At the r2SCAN+rVV10 level, the Fe(110)/HfC(001) interface shows a work of separation of 3.13 J/m², a work of adhesion (at most twice the metal's surface energy) of 3.13 J/m², a contact angle of 84 degrees and a spacing of 2.16 Å. Experiment gives Fe on HfC a work of adhesion of 2.87 J/m² (1823 K, liquid metal, in vacuum, sessile drop contact angle). At the r2SCAN with HSE06's opening level, amorphous SiO2/largely crystalline HfO2 with a layer of Ga-Lu oxide containing 50% Ga and 50% Lu (remark: a learned potential made the glass) shows a calculated slab gap of 4.674 eV. At the r2SCAN+rVV10 with HSE06 band edges level, β-CdUO4(010) with a SiO2(001) [I-42d] overlayer shows a valence offset (film less substrate) of -1.45 eV and a conduction offset (film less substrate) of 2.87 eV. At the r2SCAN+rVV10 with HSE06 band edges level, a film of rhombohedral Pt3Te4(0001) on orthorhombic Sr2Sn(101) (remark: this method failed a lab check: a barrier's change between two metals on one substrate) shows an electron barrier of 0.30 eV and a hole barrier of 0.22 eV. According to HSE06, cubic GaSb(110) with a chalcopyrite CuAlTe2(110) overlayer has a valence offset (film less substrate) of -0.60 eV. At the r2SCAN with hybrid band edges level, an a-Ca0.6Y0.4O1.2/GaN stack (remark: a learned potential made the glass) shows a hole barrier of 1.023 eV. At the r2SCAN+rVV10 level, face-centered cubic Au(110) with a bixbyite Lu2O3(110) overlayer (remark: an idealized interface; this method failed its lab check) shows an inverse interface capacitance with relaxed ions of 0.2 m²/F and an added equivalent oxide thickness with relaxed ions of 0.1 Å. At the r2SCAN+rVV10 level, rhombohedral ZnSnO3(11-20) with a cubic TiC(100) overlayer (remark: this method failed a lab check: work of separation) shows a work of separation of 1.84 J/m². At the r2SCAN level, the a-ZrO2–largely disordered AuLu interface, with 2 O/nm² at the interface (remark: a learned potential made the glass) shows a work function of the parted electrode of 3.493 eV and a unrelaxed work of separation of 4.168 J/m². At the r2SCAN+rVV10 level, Pnma SrGd2O4(001) on Fd-3m Gd2Ti2O7(110) shows a work of separation of 1.29 J/m², a shortest distance across of 1.87 Å and an interface dipole of -0.43 eV. According to r2SCAN+rVV10, orthorhombic YAlO3(001) with a MgCu2-type YPt2(110) overlayer has a shortest distance across of 2.17 Å and an interface dipole of 0.36 eV. According to r2SCAN+rVV10, the In(101)/tetragonal zirconia-type HfO2(001) interface (remark: this method failed a lab check: a work of adhesion's change between two substrates) has a work of separation of 0.43 J/m², a work of adhesion (at most twice the metal's surface energy) of 0.43 J/m² and a contact angle of 100 degrees. According to r2SCAN with HSE06 band edges, a VSi2 contact to Si(110), with segregated Au (remark: this method failed its lab check) has an electron barrier of 0.61 eV and a hole barrier of 0.50 eV. At the HSE06 level, an interstitial chlorine atom at the interface of Al0.25Ga0.75N grown on (0001)-oriented GaN (2.85 x 10^14 cm^-2) (remark: a nearly equal site gives another shift) shows an energy relative to the main interface site (as an interstitial, in the interior of GaN) of 0.08 eV, an energy relative to the main interface site (as an interstitial, in the interface) of -0.01 eV and an energy relative to the main interface site (as an interstitial, in the interior of Al0.25Ga0.75N) of 0.07 eV. At the r2SCAN+rVV10 level, tetragonal LaCuOSe(102) with an orthorhombic TiGe2(111) overlayer shows a shortest distance across of 1.85 Å and an interface dipole of 0.73 eV. According to r2SCAN+rVV10, monoclinic V2O5(001) with a tetragonal ZrS(001) overlayer has a shortest distance across of 2.02 Å and an interface dipole of -3.91 eV. According to r2SCAN with HSE06 band edges, an AuGa contact to 6H-SiC(0001) (remark: this method failed its lab check) has an electron barrier of 1.19 eV and a hole barrier of 1.72 eV. At the r2SCAN with HSE06 band edges level, a Ni3Si contact to Si(110), with segregated Ti (remark: this method failed its lab check) shows an electron barrier of 0.47 eV and a hole barrier of 0.65 eV. At the HSE06+SOC level, In0.0625Ga0.9375As/AlAs on GaAs(001) shows an electron barrier from the first layer into the second of 0.169 eV, a hole barrier from the first layer into the second of 0.611 eV, a calculated first layer's gap of 1.191 eV and a calculated second layer's gap of 1.971 eV. At the r2SCAN with hybrid band edges level, amorphous Dy2Hf2O7 on GaN (remark: a learned potential made the glass; this method failed a lab check: barrier for electrons; 4f levels left out) shows an electron barrier of 1.785 eV. According to r2SCAN with HSE06 band edges, a ZrGe contact to SiGe(110) has an electron barrier of 0.58 eV and a hole barrier of 0.45 eV. According to r2SCAN with hybrid band edges, an a-Lu0.6Sr0.4O0.79N0.34/GaN stack (remark: a learned potential made the glass) has a hole barrier of -0.794 eV. According to r2SCAN+rVV10, Pnma YScO3(001) on F-43m GaAs(110) has a work of separation of 1.48 J/m², a shortest distance across of 1.94 Å and an interface dipole of -0.95 eV. According to r2SCAN+rVV10, full-Heusler Co2MnGe(110) with a hexagonal Zr5Ge3(10-10) overlayer has a work of separation of 3.64 J/m², a shortest distance across of 2.48 Å and a contact potential of -1.14 eV. According to r2SCAN, an AuCu contact to diamond(111) has an interface energy of 4.52 J/m². According to r2SCAN+rVV10, the Ru(0001)/MgAl2O4(001) interface has a spacing of 2.36 Å. According to r2SCAN, O replacing As at the interface between Al0.25Ga0.75As and the GaAs(001) substrate (1.56 x 10^14 cm^-2) has a segregation energy (from the interior of GaAs) of -0.53 eV, a segregation energy (from the interior of Al0.25Ga0.75As) of -0.01 eV and a partition energy (inside Al0.25Ga0.75As less inside GaAs) of -0.52 eV. At the r2SCAN with HSE06 band edges level, TiAl2 on H-terminated diamond(110) (remark: this method failed its lab check) shows an electron barrier of 4.91 eV and a hole barrier of 0.38 eV. According to r2SCAN+rVV10, the TiAl(101)/KBr(001) interface (remark: this method failed a lab check: a work of adhesion's change between two substrates) has a work of separation of 0.48 J/m², a work of adhesion (at most twice the metal's surface energy) of 0.48 J/m² and a contact angle of 140 degrees. At the r2SCAN+rVV10 level, R-3m Bi4Se3(0001) on Fm-3m MgO(100) (remark: this method failed a lab check: work of separation) shows a work of separation of 0.33 J/m². According to r2SCAN+rVV10, tetragonal BaCu2O2(001) with a cubic InP(100) overlayer has a work of separation of 2.15 J/m², a shortest distance across of 1.62 Å and an interface dipole of 3.36 eV. According to r2SCAN+rVV10 with HSE06 band edges, Sn(100) on LaPO4(010) (monazite structure) has an electron barrier of 3.36 eV.